First-principles data

Compound	Case	Method	Remark	Energy of the -2/-3 transition level relative to the valence-band edge of GaAs [eV]	CTL (-2/-3) depth below the GaAs CBM [eV]	(-2/-3) charge transition level above the VBM of amorphous HfO2 [eV]	Separation between the amorphous HfO2 conduction-band edge and the -2/-3 trap level, EC − Et [eV]
an As vacancy near the interface of HfO2 on GaAs(110)	0.9 Å into the GaAs from interface 1, the upper (110) face of GaAs against HfO2, at a site bonded to 3 Ga + 1 Hf	HSE06	one site in one model; a metastable level; the defect moves or rebonds away from this site; includes a wider rearrangement of the stack; not converged with the cell's size; this method missed its lab check	0.96	0.29	4.44	1.12